Calculated properties

triclinic MgAuF₅ in P1̄, #2 | AM05 (remark: without LO-TO splitting) | maximum zone-center phonon frequency (no LO-TO splitting) 628 cm-1
triclinic C₆H₁₄Fe₂N₄O₄Te₂ in P1̄, #2 | PET-OMat-S+D3(BJ) (machine-learned potential) (remark: without LO-TO splitting) | maximum zone-center phonon frequency (no LO-TO splitting) 3051 cm-1
rhombohedral Ge₄Si₃ in R3m, #160 | HSEsol | calculated bandgap energy 0.91 eV
Fe5PdPt6 in Immm | SevenNet-l3i5 (machine-learned potential) | V/N 14.1 A^3/atom